As measured, undoped SiO2 (hexagonal, P3121) has a band gap of 8.9 eV (direct). Iron substituting for silicon (site 4 of 4) in SiO$_{2}$ (P1) (site fraction 1/8) was studied in LDA, where its theoretical widest band gap in the vicinity of the Fermi level equals 2.119 eV and its theoretical E$_{LUMO}$ − E$_{HOMO}$ equals 0.701 eV.
ZnPbSeTe (P3m1) was studied in rVV10 (remark: without LO-TO splitting), where its ω$_{max}$(Γ) equals 209 cm-1.
Phosphorus substituting for oxygen (4-fold site) in TaLaBa$_{2}$O$_{6}$ (C2/m) (site fraction 1/24) was studied in PBEsol, where its cell spin magnetic moment equals 1 μ_B and its largest on-site spin moment equals 0.406 μ_B.
Within PBEsol, NiCo$_{3}$Zr$_{4}$Si$_{4}$ (Pm) is found to have an average volume per atom of 14.4 Å³ per atom.
Within PBEsol, Sc3IrRh2Sn3 (P-62m) is found to have a formation energy per atom of -0.85 eV per atom.
A neutral Ag interstitial in Y4Ag (I4/m) (25-atom cell) was studied in r2SCAN, where its displacement d$_{max}$ of the most displaced host atom equals 0.401 Å.
Within HSE06, substitutional niobium in hcp Al (P6$_{3}$/mmc) (5.56% Nb doping) (remark: doubtful: the k-mesh, or the interpolation on it, may be too coarse) is found to have a DOS within ~0.4 eV of E$_{F}$ of 0.315 states/eV per atom.
Ni$_{6}$Co$_{6}$W$_{2}$NbTa (Imm2) was studied in PBEsol, where its longitudinal sound velocity v$_{l}$ (polycrystalline) equals 6.026 km/s, its transverse acoustic velocity v$_{T}$ in polycrystalline form equals 3.206 km/s and its θ$_{D}$^el equals 472.9 K.